compound, space group, case, functional, result, expt.
ε-tantalum(III) nitride, "P6̄2m, hexagonal", "B replacing N, on 1 of 18 sublattice sites", MACE-MPA-0 (machine-learned potential), substitution energy 2.20 eV, -
Al1 Cu2 In1 O4, "C2/m, monoclinic", -, HSE06, calculated smallest direct gap 2.466 eV, -
Al3 Co2 Fe1 Ni2, "I4mm, tetragonal", -, EAM (force field), volume 12.7 Å³ per atom, -
PdTe2, P-3m1, "(10-10) surface, 7.1 Å film", rev-vdW-DF2, calculated band gap 0.00 eV, "bulk PdTe2 (C6, P-3m1): band gap 0 eV (a metal, no gap)"
Ga1 In1 S1 Se1, "P3m1, trigonal", -, PBE0@PBE, calculated widest gap near the Fermi level 2.141 eV; calculated gap between filled and empty levels 2.141 eV, -
rock-salt silver monochloride, "Fm3̄m, cubic", "(001) surface, 8.4-Å-thick slab", LDA, ionization potential 5.91 eV, AgCl (Fm-3m): ionisation energy 6 eV (photoemission threshold)
ilmenite sodium metaantimonate, "R3̄, rhombohedral", "(101̄1) surface, 4.5-Å-thick slab", r2SCAN, ionization potential 6.73 eV, -
Nb1 W1, "Cmme, orthorhombic", "(110) surface, 9.2-Å-thick slab", PBEsol, work function 4.05 eV, -